| Compound | Symmetry | System | Theory | Average Poisson strain [%] |
|---|---|---|---|---|
| 2H-LiNbS2 | P6_3/mmc, no. 194 | [0001] axis strained uniaxially by -0.5% | PBEsol | 0.089 |
| B2 N1 P1 | P-4m2, no. 115 | [001] axis strained uniaxially by +0.5% | r²SCAN | -0.098 |